r2SCAN+rVV10 predicts that Sc$_2$Te$_3$ (space group Immm) has a vibrational contribution to the free energy at 50 K of 23 meV/atom, a vibrational contribution to the free energy at 100 K of 17 meV/atom, a vibrational contribution to the free energy at 200 K of -7 meV/atom, a vibrational contribution to the free energy at 298 K of -44 meV/atom, a vibrational contribution to the free energy at 600 K of -199 meV/atom and a vibrational contribution to the free energy at 1000 K of -464 meV/atom.

r2SCAN+U gives TiMnSr$_2$O$_6$ (space group Fm$\bar{3}$m) a vibrational contribution to the free energy at 50 K of 62 meV/atom, a vibrational contribution to the free energy at 100 K of 61 meV/atom, a vibrational contribution to the free energy at 200 K of 52 meV/atom, a vibrational contribution to the free energy at 298 K of 35 meV/atom, a vibrational contribution to the free energy at 600 K of -53 meV/atom and a vibrational contribution to the free energy at 1000 K of -226 meV/atom.

r²SCAN predicts that Mn$_2$BaP$_2$ (space group I4/mmm) has a vibrational contribution to the free energy at 50 K of 34 meV/atom, a vibrational contribution to the free energy at 100 K of 31 meV/atom, a vibrational contribution to the free energy at 200 K of 13 meV/atom, a vibrational contribution to the free energy at 298 K of -16 meV/atom, a vibrational contribution to the free energy at 600 K of -145 meV/atom and a vibrational contribution to the free energy at 1000 K of -375 meV/atom.

r²SCAN predicts that CaB$_{12}$H$_{12}$ (space group C2/c) has a vibrational contribution to the free energy at 50 K of 189 meV/atom, a vibrational contribution to the free energy at 100 K of 189 meV/atom, a vibrational contribution to the free energy at 200 K of 185 meV/atom, a vibrational contribution to the free energy at 298 K of 180 meV/atom, a vibrational contribution to the free energy at 600 K of 144 meV/atom and a vibrational contribution to the free energy at 1000 K of 57 meV/atom.

r2SCAN+U predicts that Cr$_2$InF$_6$ (space group C2) has a vibrational contribution to the free energy at 50 K of 47 meV/atom, a vibrational contribution to the free energy at 100 K of 43 meV/atom, a vibrational contribution to the free energy at 200 K of 26 meV/atom, a vibrational contribution to the free energy at 298 K of 1 meV/atom, a vibrational contribution to the free energy at 600 K of -116 meV/atom and a vibrational contribution to the free energy at 1000 K of -330 meV/atom.

r²SCAN predicts that AlRuFeNb (space group F$\bar{4}$3m) has a vibrational contribution to the free energy at 50 K of 45 meV/atom, a vibrational contribution to the free energy at 100 K of 43 meV/atom, a vibrational contribution to the free energy at 200 K of 33 meV/atom, a vibrational contribution to the free energy at 298 K of 12 meV/atom, a vibrational contribution to the free energy at 600 K of -91 meV/atom and a vibrational contribution to the free energy at 1000 K of -286 meV/atom.

r2SCAN+U gives VAlSbO$_6$ (space group P4$_2$nm) a vibrational contribution to the free energy at 50 K of 82 meV/atom, a vibrational contribution to the free energy at 100 K of 81 meV/atom, a vibrational contribution to the free energy at 200 K of 76 meV/atom, a vibrational contribution to the free energy at 298 K of 65 meV/atom, a vibrational contribution to the free energy at 600 K of -1 meV/atom and a vibrational contribution to the free energy at 1000 K of -142 meV/atom.

r2SCAN+rVV10 gives In$_4$CuAg$_3$Te$_8$ (space group P$\bar{4}$) a vibrational contribution to the free energy at 50 K of 18 meV/atom, a vibrational contribution to the free energy at 100 K of 9 meV/atom, a vibrational contribution to the free energy at 200 K of -22 meV/atom, a vibrational contribution to the free energy at 298 K of -65 meV/atom, a vibrational contribution to the free energy at 600 K of -240 meV/atom and a vibrational contribution to the free energy at 1000 K of -533 meV/atom.

r²SCAN predicts that wurtzite ZnS has a vibrational contribution to the free energy at 50 K of 39 meV/atom, a vibrational contribution to the free energy at 100 K of 36 meV/atom, a vibrational contribution to the free energy at 200 K of 20 meV/atom, a vibrational contribution to the free energy at 298 K of -5 meV/atom, a vibrational contribution to the free energy at 600 K of -125 meV/atom and a vibrational contribution to the free energy at 1000 K of -342 meV/atom.

r²SCAN predicts that TaNd$_3$O$_7$ (space group C222$_1$) has a vibrational contribution to the free energy at 50 K of 58 meV/atom, a vibrational contribution to the free energy at 100 K of 56 meV/atom, a vibrational contribution to the free energy at 200 K of 44 meV/atom, a vibrational contribution to the free energy at 298 K of 25 meV/atom, a vibrational contribution to the free energy at 600 K of -73 meV/atom and a vibrational contribution to the free energy at 1000 K of -259 meV/atom.

r²SCAN gives MgPt$_3$S$_6$O$_{24}$ (space group R3) a vibrational contribution to the free energy at 50 K of 94 meV/atom, a vibrational contribution to the free energy at 100 K of 93 meV/atom, a vibrational contribution to the free energy at 200 K of 84 meV/atom, a vibrational contribution to the free energy at 298 K of 70 meV/atom, a vibrational contribution to the free energy at 600 K of -6 meV/atom and a vibrational contribution to the free energy at 1000 K of -156 meV/atom.

r²SCAN predicts that Ir$_3$Si (space group I4/mcm) has a vibrational contribution to the free energy at 50 K of 34 meV/atom, a vibrational contribution to the free energy at 100 K of 31 meV/atom, a vibrational contribution to the free energy at 200 K of 13 meV/atom, a vibrational contribution to the free energy at 298 K of -15 meV/atom, a vibrational contribution to the free energy at 600 K of -143 meV/atom and a vibrational contribution to the free energy at 1000 K of -372 meV/atom.

r²SCAN gives Rb$_3$CoC$_6$N$_6$ (space group P2$_1$/c) a vibrational contribution to the free energy at 50 K of 92 meV/atom, a vibrational contribution to the free energy at 100 K of 87 meV/atom, a vibrational contribution to the free energy at 200 K of 71 meV/atom, a vibrational contribution to the free energy at 298 K of 47 meV/atom, a vibrational contribution to the free energy at 600 K of -61 meV/atom and a vibrational contribution to the free energy at 1000 K of -255 meV/atom.

r2SCAN+rVV10 predicts that MgSn3Te4 (space group P4/mmm) has a vibrational contribution to the free energy at 50 K of 14 meV/atom, a vibrational contribution to the free energy at 100 K of 6 meV/atom, a vibrational contribution to the free energy at 200 K of -27 meV/atom, a vibrational contribution to the free energy at 298 K of -72 meV/atom, a vibrational contribution to the free energy at 600 K of -254 meV/atom and a vibrational contribution to the free energy at 1000 K of -556 meV/atom.

r2SCAN+U gives PbNi(SeO3)2 (space group Cmc21) a vibrational contribution to the free energy at 50 K of 60 meV/atom, a vibrational contribution to the free energy at 100 K of 58 meV/atom, a vibrational contribution to the free energy at 200 K of 44 meV/atom, a vibrational contribution to the free energy at 298 K of 23 meV/atom, a vibrational contribution to the free energy at 600 K of -80 meV/atom and a vibrational contribution to the free energy at 1000 K of -272 meV/atom.

r2SCAN+rVV10 predicts that rock-salt SrSe (space group Fm-3m) has a vibrational contribution to the free energy at 50 K of 22 meV/atom, a vibrational contribution to the free energy at 100 K of 16 meV/atom, a vibrational contribution to the free energy at 200 K of -8 meV/atom, a vibrational contribution to the free energy at 298 K of -45 meV/atom, a vibrational contribution to the free energy at 600 K of -200 meV/atom and a vibrational contribution to the free energy at 1000 K of -466 meV/atom.